Computed values

r2SCAN+rVV10//rev-vdW-DF2 run on chd adsorbed on Ru(0001) precovered with 1.3 cod per nm², 1.59 nm² cell, chd: 1,3-cyclohexadiene, cod: 1,5-cyclooctadiene (remark: the same calculation in rev-vdW-DF2 missed its lab check on clean surfaces; an adsorbed state may be short-lived; the clean surface's cell may differ in width) finished: change in adsorption energy from the clean surface (positive if weaker) = 0.50 eV